We ran r2SCAN+rVV10//rev-vdW-DF2 on the reaction CuO(hfac)* → Cu(hfac)* + O* on Cu(111) (hfac: hexafluoroacetylacetonate) (remark: this method puts whole depositions too far uphill) and found that its reaction energy with each species adsorbed separately is 0.18 eV.
We ran RPBE//rev-vdW-DF2 on the reaction BHN(CH3)2* → BN(CH3)2* + H* on Mo(321) (remark: not checked against measurements) and found that its reaction energy with each species adsorbed separately is -0.44 eV.
We ran rev-vdW-DF2 on the reaction cyclo[CH2CHCHCHCHCH]* → C6H6* + H* on Si-terminated hexagonal MoSi2(10-11) (remark: not checked against measurements) and found that its reaction energy with each species adsorbed separately is -0.34 eV.
We ran RPBE//rev-vdW-DF2 on splitting of CH₃C(C)CHCCH₂* into co-products CH₃C(C)CH* and CH₂C* on the (0001) face of ruthenium (remark: not checked against measurements) and found that its reaction energy with each species adsorbed separately is -0.21 eV.
We ran rev-vdW-DF2//r2SCAN+rVV10 on the etch step *WCl4 + *Cl → WCl5(g) (the W is an adatom, and takes Cl from the terrace) on W(110) with its terrace covered by 3.5 Cl per nm² (surface area of 1.13 nm² per cell) (remark: not checked against measurements; the open-shell product is less sure) and found that its energy change of reaction through to fully separated products is 6.31 eV, its reaction energy of the product desorption step is 5.49 eV and its negative of the adsorption energy of the gaseous product in its most stable adsorbed form found is 5.65 eV.
We ran HSE06-D3(BJ)//r2SCAN+rVV10 on the reaction [C2H3O2]* + Ru(dmpd)2 → dmpd* + [C2H3O2]Ru(dmpd) (Ru(dmpd)2 = bis(2,4-dimethylpentadienyl)ruthenium) at a full inhibitor layer of acetic acid (bound by AcOH + OH* → C2H3O2* + H2O; 3.4 per nm²), less one molecule per cell, on amorphous SiO2 with 4.1 OH per nm² (1.45 nm² cell) (remark: not checked against measurements; a spectator ligand has slipped on or left its metal; one patch of a glass that a learned potential made; the slab has a lower form) and found that its adsorbed-product state energy with respect to the isolated reactants is 0.86 eV.
When the reaction SiClN(C(CH3)(NCH3))(CH3)* → Me-amd* + SiCl* on Ni-terminated δ-Ni2Si(100) (axes b < a < c) (Me-amd: N,N'-dimethylacetamidinate) is calculated with optB88-vdW//rev-vdW-DF2 (remark: not checked against measurements), the reaction energy with each species adsorbed separately is 0.28 eV.
When cyclo[C(CH₃)CH₂CH₂CH₂CH₂]_ads → cyclo[C(CH₃)CH₂CH₂CH₂CH]_ads + H_ads at the rhodium (111) surface is calculated with optB88-vdW//rev-vdW-DF2 (remark: not checked against measurements), the reaction energy with each species adsorbed separately is -0.43 eV.
When the decomposition of chemisorbed or physisorbed CH₃CH(CH₂)CH₂ to surface-bound CH₃C(CH₂)CH₂ and H on Al/Ir-terminated IrAl(110) is calculated with r2SCAN+rVV10//rev-vdW-DF2 (remark: not checked against measurements), the reaction energy with each species adsorbed separately is -0.73 eV.
We ran rev-vdW-DF2 on the reaction Ni(PF3)4* → Ni(PF3)3* + PF3* on Al/Ni-terminated NiAl(110) precovered with 4.9 Al(CH3) per nm² (in-plane cell area 1.64 nm²) (remark: this method puts whole depositions too far uphill) and found that its reaction energy with each species adsorbed separately is -1.03 eV.
When CH₂CHCHCH(ads) → CHCHCHCH(ads) + H(ads) on Si-terminated C54-phase TiSi₂(111) is calculated with optB88-vdW//rev-vdW-DF2 (remark: not checked against measurements; the surface itself rearranges), the reaction energy with each species adsorbed separately is 0.14 eV.
We ran RPBE//r2SCAN+rVV10 on the reaction H* + Cl* → HCl(g) (recombinative desorption) at neighbouring atoms of two dimers in one row (Si-H and Ge-Cl) on Si(001)-(2×1) with no spectator adsorbates around the reaction site (A = 2.36 nm² per surface cell) (remark: not checked against measurements; a state with two lone dangling bonds may have a lower, spin-polarized form) and found that its net reaction energy to the desorbed, separated products is 1.37 eV.
When the reaction of adsorbed ScCp2Cl with adsorbed AlH(CH₃)₂ to give adsorbed ScCp2 and adsorbed AlH(CH₃)₂Cl on the Al/Sc-terminated (111) surface of Al₃Sc is calculated with r2SCAN+rVV10//rev-vdW-DF2 (remark: this method puts whole depositions too far uphill), the reaction energy with each species adsorbed separately is 0.15 eV.
We ran rev-vdW-DF2//r2SCAN+rVV10 on the reaction Si-H* + RuCpEt(CO)2 → Si-Et* + RuH(C5H5)(CO)2 (RuCpEt(CO)2 = dicarbonyl(cyclopentadienyl)(ethyl)ruthenium) on Si(100)-(2×1), with one H on each dimer atom (1.18 nm² cell) (remark: not checked against measurements) and found that its adsorbed-product state energy with respect to the isolated reactants is -1.13 eV, its ΔE_rxn (separated reactants → separated products) is -0.70 eV and its byproduct desorption energy, E_des is 0.43 eV.
We ran r2SCAN+rVV10 on the reaction Hf(OtBu)4 → Hf(OtBu)3* + OtBu* (Hf(OtBu)4 = tetrakis(tert-butoxo)hafnium) on W native oxide, modeled as a-WO₃ with 4.1 OH/nm² (A = 1.46 nm² per cell) (remark: not checked against measurements; one patch of a glass that a learned potential made) and found that its adsorbed-product state energy with respect to the isolated reactants is -1.61 eV.
When Al(CH₃)₃* + TiI₄* -> Al(CH₃)₃I* + TiI₃* on γ-TiAl(110) with Al termination is calculated with rev-vdW-DF2 (remark: this method puts whole depositions too far uphill; an adsorbed state has a lower form, perhaps behind a barrier), the reaction energy with each species adsorbed separately is -1.13 eV.
We ran rev-vdW-DF2//r2SCAN+rVV10 on the reaction SiMe3(NHSiMe3) → C6H18NSi2* + H* (by C-H scission, with the H going to the surface's N; SiMe3(NHSiMe3) = hexamethyldisilazane) on clean TiN (100) facet (A = 1.16 nm² per cell) (remark: not checked against measurements) and found that its adsorbed-product state energy with respect to the isolated reactants is 0.15 eV.
We ran optB88-vdW//rev-vdW-DF2 on the elementary step Si₃H₈* + * → SiH₃SiH₂* + SiH₃* on Si-terminated NiSi₂(111) (remark: not checked against measurements) and found that its reaction energy with each species adsorbed separately is -0.97 eV.
We ran RPBE//r2SCAN+rVV10 on the reaction H* + H* → H2(g) (recombinative desorption) with one atom from each of two neighbouring top atoms that aren't dimerised (GeH-H and GeH-H) on H-terminated Ge(001)-(2×1) under +1.5% biaxial strain (A = 2.64 nm² per surface cell) (remark: not checked against measurements) and found that its net reaction energy to the desorbed, separated products is -0.27 eV, its reaction energy ΔE before by-product desorption, products adsorbed is -0.28 eV and its E_des (product) is 0.01 eV.
We ran optB88-vdW//rev-vdW-DF2 on the reaction Co(tmeda)(C2H4)Cl* → Co(tmeda)Cl* + C2H4* on Al/Co-terminated CoAl(110) (tmeda: tetramethylethylenediamine) (remark: this method puts whole depositions too far uphill; a pose with a barely broken bond is lower) and found that its reaction energy with each species adsorbed separately is -0.56 eV.
When the reaction SiHCH3* → SiCH3* + H* on Ru/Si-terminated CsCl-type RuSi(110) is calculated with optB88-vdW//rev-vdW-DF2 (remark: not checked against measurements), the reaction energy with each species adsorbed separately is 0.04 eV.
When Al(CH₃)I_ads → Al(CH₃)_ads + I_ads on aluminum-terminated Al₃Ti(110) is calculated with r2SCAN+rVV10//rev-vdW-DF2 (remark: this method puts whole depositions too far uphill), the reaction energy with each species adsorbed separately is 0.10 eV.
When the etch step *OH + *OH → *O + H2O(g) (H2O forming from OH and a neighbouring OH; once the site has reacted with 2 HBr) on (100) face of MgO with no preadsorbed species (simulation cell of 1.41 nm²) is calculated with HSE06-D3(BJ)//r2SCAN+rVV10 (remark: not checked against measurements; may include halogens' moves to other cations; other bonds change too; the initial surface may have a lower form), the reaction energy (to the separated products, at the best site found) is 1.80 eV.
When TaCl₃_ads → TaCl₂_ads + Cl_ads on aluminum-terminated Al₃Ta(110) is calculated with rev-vdW-DF2 (remark: this method puts whole depositions too far uphill), the reaction energy with each species adsorbed separately is 0.03 eV.